compound; space group; system; method; remark; ²⁹Si Fermi contact term [MHz]; anisotropic ²⁹Si hyperfine constant b (A∥ = a + 2b) [MHz]
diamond cubic Si; Fd-3m; Te(Si)-Te(Si) associate, charge +1, spin 1/2, about C3v symmetry, nucleus: Si with 4 Si at 2.35 to 2.36 Å, 5.73 Å from the atom with the most spin, mean of 6 alike; r²SCAN on HSE06 geometries; "probably depends on the cell's size; the isotropic part lacks core polarization"; -17.0; -0.35
3C-SiC; F-43m; Ag on Si's site, 3C polytype, charge +1, spin 1, about C3v symmetry, nucleus: Si with 4 C at 1.85 to 1.88 Å, 1.85 Å from the atom with the most spin, mean of 6 alike; DD-PBE0 on HSE06 geometries; the isotropic part lacks core polarization; 7.80; -0.39
β-Si3N4; P63/m; Tc on Si's site, charge +2, spin 1/2, about Cs symmetry, nucleus: Si with 4 N at 1.71 to 1.78 Å, 3.05 Å from the atom with the most spin; DD-PBE0 on HSE06 geometries; the isotropic part lacks core polarization; -27.0; -2.55
sinoite (Si2N2O); -; Al(Si)-P(Si) associate, charge -1, spin 1/2, about C1 symmetry, nucleus: Si with 1 O at 1.62 Å and 3 N at 1.71 to 1.73 Å, 2.98 Å from the atom with the most spin; DD-PBE0 on HSE06 geometries; "this charge is never the stable one; the isotropic part lacks core polarization"; -16.2; -1.25